Calculated properties

When GaP:Sc (F-43m, N_Sc = 7.7×10²⁰ cm⁻³, 3.12% of Ga sites) (periodic array of neutral dopants, at the undoped r2SCAN lattice, site symmetry -43m) is calculated with r2SCAN meta-GGA (remark: not checked against measurements), the average bond length around Sc is 2.509 Å, the Sc off-center displacement is 0.00 Å and the average nearest-neighbor distance of the replaced atom in the undoped crystal is 2.361 Å.